Computed values

CeCo9Si4 (No. 140)
functional: r2SCAN
average volume of cerium atoms by Bader partitioning: 18.3 Å³
average volume of cobalt atoms by Bader partitioning: 11.5 Å³
average volume of silicon atoms by Bader partitioning: 12.3 Å³

Zr2Ir4Zn3 (No. 12)
functional: r2SCAN
abs. cross section per particle volume (small sphere in water, 400–700 nm): 12 μm²/μm³
abs. cross section per particle volume (small sphere in water, 700–1350 nm): 4.3 μm²/μm³

TaAu3Zn2 (No. 123)
functional: r2SCAN
unscreened Drude plasma frequency ħω_p: 6.79 eV
smallest principal value of unscreened ħω_p: 5.12 eV
lowest plasmon energy ħω_pl: 12.53 eV
−ε_1/ε_2 at 633 nm: 0.78
solar absorptance at zero transmittance: 30 %
visible light transmittance of a 10 nm film: 36 %

Cs2B12I12 (R-3)
functional: r²SCAN+rVV10
m_e* in the ab plane: 0.90 m_0
electron effective mass along [001]: 4.2 m_0

Sc2AgGa3 (No. 156)
functional: r2SCAN
closest Ag–Ga contact distance: 2.56 Å
nearest-neighbour Ga–Ga distance: 2.60 Å
closest Sc–Ag contact distance: 2.84 Å
closest Sc–Ga contact distance: 2.86 Å

La3Ag2In7 (No. 166)
functional: r2SCAN
average partial charge on lanthanum by Bader partitioning: 1.28 e
average partial charge on silver by Bader partitioning: -0.57 e
average partial charge on indium by Bader partitioning: -0.38 e

BaCa2PbCl8 (No. 10)
functional: r²SCAN+rVV10
DOS effective mass m_d* of the conduction band: 5.4 m_0
CB effective density of states at 300 K: 3.1e+20 cm⁻³
CB1–CB2 separation: 0.00 eV
hole mass: 1.6 m_0
density-of-states mass m_d* for holes: 1.8 m_0
hole effective density of states (Nv) at 300 K: 6e+19 cm⁻³

Sc3Ni8Zn (R3m)
functional: r2SCAN
bulk elastic modulus: 160 GPa

La5PtSb2 (No. 55)
functional: r²SCAN+rVV10
spectral width of the hyperbolic regime: 0.00 eV
average imaginary part of the interband relative permittivity (800–2500 nm): 38

YNpCl6 (No. 5)
functional: r²SCAN+rVV10
closest Y–Cl contact distance: 2.64 Å
closest Np–Cl contact distance: 2.74 Å

Na2U2SiO8F2 (I41/amd)
functional: r2SCAN
DOS effective mass m_d* of the conduction band: 21 m_0
CB effective density of states at 300 K: 2.4e+21 cm⁻³
CB1–CB2 separation: 0.00 eV
hole mass: 2.0 m_0
density-of-states mass m_d* for holes: 5.0 m_0
hole effective density of states (Nv) at 300 K: 2.8e+20 cm⁻³

ZrTaGa (No. 69)
functional: r2SCAN
N(E_F): 0.42 per eV per atom

V4Cr3 (No. 8)
functional: r2SCAN
closest V–Cr contact distance: 2.49 Å
nearest-neighbour Cr–Cr distance: 2.50 Å

ordered BaSr1.5Ca0.5MgSi2O8 (No. 6)
functional: r2SCAN
crystal density: 4.56 g cm⁻³

NaMgSb (No. 129)
functional: r2SCAN
r²SCAN energy gap without spin-orbit interaction: 1.49 eV

LaHBrF (No. 166)
functional: r2SCAN
r²SCAN energy gap without spin-orbit interaction: 4.15 eV

Ba2Sr(BO3)2 (No. 12)
functional: r2SCAN
effective mass of electrons at an angle of 23° to the normal of the ab plane: 0.46 m_0
electron effective mass at 2° from [10−1]: 0.82 m_0
b-axis electron effective mass: 0.94 m_0

TiTa3Al2C2 (P3m1)
functional: r2SCAN
reflectance at 450 nm: 43 %
reflectance at 550 nm: 42 %
reflectance at 633 nm: 50 %
reflectance at 650 nm: 52 %

RbCrV2O7 (P2/c)
functional: r²SCAN+U
depth of the other spin channel's band edge below the valence band maximum: 1.10 eV
opposite-spin conduction band edge above the CBM: 0.01 eV

TaWPd6 (No. 25)
functional: r2SCAN
enthalpy of formation: -0.25 eV per atom

Ba2ZnAs2 (No. 36)
functional: r²SCAN+rVV10
elastic shear modulus: 20.8 GPa
Young's modulus: 52.3 GPa
Poisson's ratio: 0.26
crystal density: 5.16 g cm⁻³
bulk modulus: 34.8 GPa
universal anisotropy index A^U: 1.2

Zr2Ni2InSb (No. 122)
functional: r2SCAN
electron occupation of the 5p subshell per indium atom: 2.6
occupied In 5p band center relative to the valence band maximum: -1.77 eV
electron occupation of the 5s subshell per antimony atom: 1.5
occupied Sb 5s band center relative to the valence band maximum: -10.07 eV
electron occupation of the 5p subshell per antimony atom: 3.7
occupied Sb 5p band center relative to the valence band maximum: -3.42 eV

KTlTe (Pnma)
functional: r²SCAN+rVV10
occupied Te 5s band center relative to the valence band maximum: -9.71 eV
electron occupation of the 5p subshell per tellurium atom: 4.8
occupied Te 5p band center relative to the valence band maximum: -1.05 eV

Mg2ZrRh4Sn (No. 123)
functional: r2SCAN
reflectance at 450 nm: 49 %
reflectance at 550 nm: 52 %
reflectance at 633 nm: 52 %
reflectance at 650 nm: 53 %